Within r2SCAN+rVV10, initially bare monoclinic WO3(001), after replacing 2.8 O per nm² by 2 Cl each (1.08 nm² cell) (remark: from a provisional projection) is found to have an average ICOHP of the Cl-W bonds for added Cl coordinated to 1 W of -5.07 eV and a ⟨ICOBI⟩(Cl–W), added Cl, CN_W = 1 of 0.86.